Compound; Method; Remark; Result
HfO2(001) [Pbca] on top of ScAlN2(010) [wurtzite (10-10)]; r²SCAN+rVV10 with HSE06 band edges; -; "VBO (HfO2 relative to ScAlN2) -2.63 eV; CBO (HfO2 relative to ScAlN2) -0.830 eV"
Pm-3m BaZrO3(100) on P-3m1 Ba3MgNb2O9(01-11); r²SCAN+rVV10 with HSE06 band edges; -; "VBO (BaZrO3 relative to Ba3MgNb2O9) 0.248 eV; CBO (BaZrO3 relative to Ba3MgNb2O9) 0.669 eV"
CoGa(110)/Cu(110); r²SCAN+rVV10; -; "work of interfacial separation 3.09 J/m2; minimum atom–atom distance between film and substrate 2.36 angstrom; ΔΦ (CoGa relative to Cu) 0.444 eV"
interface between IrZn and Al2O3; r²SCAN; a learned potential made the glass; "Φm,vac (separated metal slab) 4.12 eV; unrelaxed W_sep 1.30 J/m2"